First-principles data

crystal & system & method & remark & Ru 3d5/2 core-level shift with respect to the substrate line [eV] \\
\hline
bare RuAl(110) & surface Ru atom (bonded to 6 Al and 4 Ru, and to 2 O of the adsorbate; 0.1 Å above the adsorbate-free surface's top heavy atom) beside reacted O3 (split into 3 × O (on Al and Ru)), coverage 1.00 per nm² & RPBE ΔSCF on r2SCAN+rVV10 geometries & its lab check passed, but had no case like this; other products may be lower & 0.77 \\